formula  case  method  ⟨d(H–Si)⟩ over 2 Si neighbors of the defect H [Å]  net spin magnetic moment [μB]
3C-SiC  (v(C)–H(i)) defect complex, 3C, q = 0, C_2v  r²SCAN  1.632  1